First-principles data

With r²SCAN+rVV10, we obtain for triclinic C₈H₈N₂O₄S₂ (P-1) a mean electron mass of 9.90 m_e. Calculations on monoclinic VICl (C2/m) with r²SCAN+U+rVV10 yield a mean electron mass of 2.70 m_e. With DFT-r2SCAN, we obtain for rhombohedral PbNp(PO₄)₂ (R-3) a mean electron mass of 20.00 m_e. Calculations on monoclinic K₂NpS₃ (C2/m) with r²SCAN+rVV10 yield a mean electron mass of 15.00 m_e. With r²SCAN+rVV10, we obtain for monoclinic Ta₃TeBr₇ (Cm) a mean electron mass of 2.90 m_e. Calculations on monoclinic Hg₂SO₄ (dimercury sulfate) (P2/c) with r²SCAN+rVV10 yield a mean electron mass of 0.40 m_e. Calculations on rhombohedral Li₄Ce₃YSe₈ (R-3m) with DFT-r2SCAN yield a mean electron mass of 0.88 m_e. Calculations on monoclinic CuAl₅Te₈ (C2) with r²SCAN+rVV10 yield a mean electron mass of 0.29 m_e. With r²SCAN+rVV10, we obtain for RaMg2As2 (P-3m1) a mean electron mass of 0.40 m_e. With DFT-r2SCAN, we obtain for orthorhombic YVRh₂Sb₂ (Pmn2₁) a mean electron mass of 1.60 m_e. Calculations on monoclinic C₁₀H₁₀B₂N₄ (P2₁/m) with r²SCAN+rVV10 yield a mean electron mass of 6.00 m_e. With r²SCAN+rVV10, we obtain for monoclinic C₁₈H₁₂N₂NiS₂ (P2₁/c) a mean electron mass of 4.50 m_e. Calculations on Sr2ScAlS5 (Cmc21) with DFT-r2SCAN yield a mean electron mass of 0.69 m_e. With DFT-r2SCAN, we obtain for monoclinic Li₄US₄ (C2/m) a mean electron mass of 13.00 m_e. Calculations on monoclinic LiSi₂As₃ (Cc) with DFT-r2SCAN yield a mean electron mass of 0.33 m_e. With r²SCAN+rVV10, we obtain for monoclinic Tl₂PbThSe₄ (P2/m) a mean electron mass of 0.35 m_e.